Computed values

DFT (r2SCAN) predicts that monoclinic Ba8Au2P (C2/m, No. 12) has a ρλ along the worst axis of 89.6 ×10⁻¹⁶ Ω m² and a transport spin polarisation of -14 %.
DFT (r2SCAN) predicts that LaYCuAg (P4mm) has a ρλ along the worst axis of 18.2 ×10⁻¹⁶ Ω m².
DFT (r2SCAN) predicts that Pd5GaBi (P4/mmm) has a ρλ along the worst axis of 32.6 ×10⁻¹⁶ Ω m².
DFT (r2SCAN) predicts that LaIr2Al3 (C2/m) has a ρλ along the worst axis of 45.6 ×10⁻¹⁶ Ω m².
DFT (r2SCAN) predicts that Ti2PtIn (P4/mmm) has a ρλ along the worst axis of 20.6 ×10⁻¹⁶ Ω m².
DFT (r2SCAN) gives orthorhombic HoRhSi (Pnma, No. 62) a ρλ along the worst axis of 27.8 ×10⁻¹⁶ Ω m².
DFT (r2SCAN) predicts that PrCuSn2 (Cmcm) has a ρλ along the worst axis of 60.1 ×10⁻¹⁶ Ω m².
DFT (r2SCAN) gives rhombohedral Mg12Pd6Ga (R-3, No. 148) a ρλ along the worst axis of 16.5 ×10⁻¹⁶ Ω m².
DFT (r2SCAN) predicts that Sr8IrGa2 (C2/m) has a ρλ along the worst axis of 60.0 ×10⁻¹⁶ Ω m².
DFT (r2SCAN) gives tetragonal Y4ScS4 (I4/m, No. 87) a ρλ along the worst axis of 18.6 ×10⁻¹⁶ Ω m².
DFT (r2SCAN) gives MgNiRuGa (Pmmm) a ρλ along the worst axis of 18.8 ×10⁻¹⁶ Ω m².
DFT (r2SCAN) gives BaSr2Ca6 (P42/mnm) a ρλ along the worst axis of 32.4 ×10⁻¹⁶ Ω m².